DFT results

Formula, Space group, System, Theory, Local spin population from Voronoi analysis [electrons], s-projected spin magnetization within the atom's PAW sphere [electrons], p-projected spin magnetization within the atom's PAW sphere [electrons], d-projected spin magnetization within the atom's PAW sphere [electrons]
monoclinic HfO2, P21/c, "interstitial Rh, charge +2, spin 1/2, about Ci symmetry, nucleus: Rh with 4 O at 2.00 to 2.01 Å and 2 Hf at 2.57 Å, part of the defect and with the most spin", HSE06, 0.815, 0.023, 0.001, 0.736